Simulation summary

ScAl5N6 (P3m1) | AM05 (remark: doubtful: it includes the strain energy of another functional's geometry) | E_f -1.49 eV atom⁻¹
TaCrN2 (P-3m1) | PW91 (remark: doubtful: it includes the strain energy of another functional's geometry) | E_f -0.88 eV atom⁻¹
ScIn2GaO6 (R3) | DFT (PBEsol) (remark: doubtful: it includes the strain energy of another functional's geometry) | E_f -2.20 eV atom⁻¹
LiSrAlF6 (P312) | DFT (PBE) | E_f -3.55 eV atom⁻¹
Sr2RuSnO6 (P4/mmm) | DFT (PBEsol) (remark: doubtful: it includes the strain energy of another functional's geometry) | E_f -2.03 eV atom⁻¹
Cu2ScAlO4 (P-3m1) | revPBE | E_f -2.00 eV atom⁻¹
IrPtAgAl (P4mm) | SevenNet-l3i5 (machine-learned potential) | E_f -0.28 eV atom⁻¹
La2SnN2S2 (P-6m2) | DFT (r2SCAN) | E_f -1.00 eV atom⁻¹
ordered Ba0.5Sr0.5Si2 (P2/m) | DFT-LDA (remark: doubtful: it includes the strain energy of another functional's geometry) | E_f -0.43 eV atom⁻¹
fluorite-type copper dialuminide | DFT (PBE) | E_f -0.18 eV atom⁻¹; vs measured: CuAl2 (I4/mcm): formation enthalpy -9.75 kcal/mol, or -0.141 eV/atom (298 K)
ZnSCl (P21/m) | PET-OMat-S+D3(BJ) (machine-learned potential) | E_f -0.84 eV atom⁻¹
ordered Cu2P0.5As0.5 (P4mm) | DFT (PBEsol) | E_f -0.02 eV atom⁻¹
ordered Sc0.8In0.2N (R-3m) | DFT (PBEsol) | E_f -1.65 eV atom⁻¹
CoZnO2 (Cm) | DFT (PBE) | E_f -1.05 eV atom⁻¹
Mg3Hg4S2Se5 (R3m) | PET-OMAD-S (machine-learned potential) | E_f -0.65 eV atom⁻¹
SbNiO3 (P4mm) | rev-vdW-DF2 | E_f -1.06 eV atom⁻¹
Zr5CuSn3 (P63/mcm) | optB88-vdW (remark: doubtful: it includes the strain energy of another functional's geometry) | E_f -0.47 eV atom⁻¹
Sc2V3Sn (P63/mmc) | DFT (PBE) | E_f -0.10 eV atom⁻¹
Mn3PdN antiperovskite, FM state | DFT (PBEsol) | E_f -0.27 eV atom⁻¹
TiTaRu2 (Fm-3m) | MACE-MPA-0 (machine-learned potential) | E_f -0.56 eV atom⁻¹
Ag5Sb2Ni3O10 (P-1) | PBE+U | E_f -1.03 eV atom⁻¹
Al4PbSi (R3m) | vdW-DF-cx | E_f 0.26 eV atom⁻¹
TlNaPb2I6 (P4/mmm) | DFT (PBE) (remark: doubtful: it includes the strain energy of another functional's geometry) | E_f -0.75 eV atom⁻¹
GeInSbSe4 (R3m) | PBE+D3(BJ) | E_f -0.18 eV atom⁻¹
lutetium orthotantalate (LuTaO4) (P-4m2) | DFT-LDA | E_f -3.59 eV atom⁻¹
Pb2MnZnO4 (P4/mmm) | DFT (PBE) (remark: not the ground state) | E_f -1.07 eV atom⁻¹
NaBiHf2O6 (R3) | r2SCAN+rVV10 (remark: doubtful: it includes the strain energy of another functional's geometry) | E_f -3.01 eV atom⁻¹
HgSn2 (Fm-3m) | DFT (PBEsol) | E_f 0.07 eV atom⁻¹
LaMnAsBi (I4/mmm) | PET-OMat-S (machine-learned potential) | E_f -0.62 eV atom⁻¹
Pb2SnZrO6 (Fm-3m) | DFT-LDA (remark: doubtful: it includes the strain energy of another functional's geometry) | E_f -2.28 eV atom⁻¹
Ba3HfPb2O9 (P4/mmm) | DFT (PBE) | E_f -2.23 eV atom⁻¹
GaAlO3 (R3c) | WC (remark: doubtful: it includes the strain energy of another functional's geometry) | E_f -2.49 eV atom⁻¹